Compound  Symmetry  System  Functional  Result
CeNa2Br6  P-31c  -  r2SCAN+rVV10 shifted to the HSE06 gap  long-wavelength refractive index 1.90; high-frequency relative permittivity 3.61; refractive index n (λ = 589 nm) 2.02; birefringence in the long-wavelength limit 0.019; Δn at 589 nm 0.023; direct optical absorption onset E_onset at 1 μm⁻¹ 2.85 eV
LaAgS2O8  P-3m1  -  r²SCAN  hole eff. mass (ab plane) 11 m_e; effective mass of holes in the c direction 18 m_e
Ni2CaRb3F9  P-3m1  -  r2SCAN+U  average net Bader charge per Rb atom 0.90 e; average net Bader charge per Ca atom 1.66 e; average net Bader charge per Ni atom 1.49 e; average net Bader charge per F atom -0.82 e
AlRuCoFe  F-43m  -  r²SCAN  unscreened Drude ħω_p 4.10 eV; lowest plasmon energy 19.06 eV; solar absorptance of an opaque sample 44 %; fraction of daylight transmitted by a 10-nm-thick film 11 %; average imaginary part of the interband relative permittivity (800–2500 nm) 19
Zn3Ni12W  P4/mmm  -  r²SCAN  minimum nickel–zinc bond distance d_min 2.48 Å; nearest-neighbour Ni–Ni distance 2.50 Å; minimum tungsten–nickel bond distance d_min 2.51 Å
Bi2Cs3Br6Cl3  P-3m1  -  r2SCAN+rVV10  bulk modulus 17 GPa
PbAgEr  P-62m  -  r²SCAN  N(EF) 0.13 per eV per atom
Mg4PtAg3  P4/mmm  -  r²SCAN  number of electrons in occupied 5d states per Pt atom 9.5; centroid of the occupied Pt 5d PDOS (EF = 0) -3.16 eV; number of electrons in occupied 4d states per Ag atom 9.9; centroid of the occupied Ag 4d PDOS (EF = 0) -5.44 eV
IrFeYO6  P-31c  -  r2SCAN+U  number of electrons in occupied 2p states per O atom 4.9; normalized first moment of the occupied O 2p projected density of states about the VBM -3.24 eV
CaMgAuGa  Amm2  -  r²SCAN  magnitude of the Ga quadrupole coupling constant 12.0 MHz; highest Ga NQR frequency 6.47 MHz
CuRb2Cl3  Pnma  -  r2SCAN+rVV10  energy offset between the first and second valence bands 0.00 eV
HfZr4N5  I4/m  -  r²SCAN  L* value 97; color coordinate a* -2; b* (CIELAB color) 8; CIELAB chroma C* 8
Np2AcRb3Te6  C2/m  237Np Mössbauer effect  r2SCAN+rVV10  δ(Np) relative to NpAl2 25 mm/s
PdZrF6  Fm-3m  -  r²SCAN  E_hull 46 meV/atom; atomisation energy per atom 4.89 eV per atom; density 3.56 g/cm³
NbTiTe4  P2/m  -  r2SCAN+rVV10  C44 8.2 GPa; C55 8.4 GPa; C66 31.7 GPa; C15 0.2 GPa; C25 -0.1 GPa; C35 0.5 GPa
Hf4C2Te  R-3m  -  r²SCAN  centroid of the occupied Te 5p PDOS (EF = 0) -4.40 eV
MgTaPd4  C2/m  -  r²SCAN  ε″ (interband, 3 eV) 18; ε″ (interband, 5 eV) 7.1
Mg4La5Ca  P4/mmm  -  r²SCAN  slope of ln(magnetic moment) vs. ln(volume) 1.05; bulk modulus B 29.6 GPa
BaCu2Si2  Cmcm  -  r²SCAN  unscreened Drude ħω_p 4.24 eV; minimum principal-axis bare plasma energy ħω_p,min 3.02 eV; lowest plasmon energy 12.11 eV; −Re(ε)/Im(ε) at a wavelength of 633 nm 0.26; solar absorptance of an opaque sample 48 %; fraction of daylight transmitted by a 10-nm-thick film 35 %
Au9Ag2Mg  P4/mmm  -  r²SCAN  wavelength at the reflectance minimum 440 nm; R at the reflectance dip 44 %
Al2Ni3Ba  P6/mmm  -  r²SCAN  number of electrons in occupied 5p states per Ba atom 5.9; centroid of the occupied Ba 5p PDOS (EF = 0) -13.35 eV; number of electrons in occupied 3d states per Ni atom 9.0; centroid of the occupied Ni 3d PDOS (EF = 0) -1.92 eV; number of electrons in occupied 3p states per Al atom 2.5; centroid of the occupied Al 3p PDOS (EF = 0) -3.23 eV
GaNaTe2  I4/mcm  -  r2SCAN+rVV10  shear modulus G 10.4 GPa; elastic modulus 27.6 GPa; transverse contraction ratio 0.33; density 5.10 g/cm³; bulk modulus B 26.3 GPa; universal anisotropic index 7.9
Ca3Al3P  P21/m  -  r²SCAN  ε″ (interband, 0.5 eV) 36; ε″ (interband, 0.75 eV) 11; ε″ (interband, 1 eV) 8.0; ε″ (interband, 1.25 eV) 11; ε″ (interband, 1.5 eV) 11; ε″ (interband, 2 eV) 21
ZnCa2BaO4  Cmcm  -  r2SCAN shifted to the HSE06 gap  direct optical absorption onset E_onset at 1 μm⁻¹ 4.83 eV; calculated absorption onset relative to the band gap 0.11 eV; direct optical absorption onset E_onset at 10 μm⁻¹ 5.78 eV; direct absorption coefficient at 589 nm 0.00 per μm; maximum theoretical PV efficiency for a 0.5-micrometer-thick absorber (direct absorption only) 0.0 %
Nb2Zn3Al3  Pmmm  -  r²SCAN  formation enthalpy -0.34 eV per atom
DyKP4O12  C2/c  -  r²SCAN  energy offset between the first and second valence bands 0.01 eV
Ca2CuZn3Ga4  P-4m2  -  r²SCAN  bulk modulus 67 GPa
AlNa3Te3  P21/c  -  r2SCAN+rVV10  C44 8.0 GPa; C55 10.5 GPa; C66 6.4 GPa; C15 -0.8 GPa; C25 2.7 GPa; C35 0.2 GPa
MnTl2LiI6  P-1  -  HSE  calculated band gap Eg 0.10 eV
ZrInKBr6  P-31c  -  r2SCAN+rVV10  average net Bader charge per K atom 0.86 e; average net Bader charge per In atom 0.79 e; average net Bader charge per Zr atom 2.26 e; average net Bader charge per Br atom -0.65 e
KSmP2S7  P21/c  -  r²SCAN  electron effective mass mn* (density of states) 6.4 m_e; effective density of states for electrons at T = 300 K 4e+20 cm^-3; energy distance from the lowest conduction band to the next 0.00 eV; mh 3.8 m_e; mdh* 5.8 m_e; effective valence band density of states (300 K) 3.5e+20 cm^-3
Cd3AmP3  P63/mmc  -  HSE  calculated band gap Eg 0.00 eV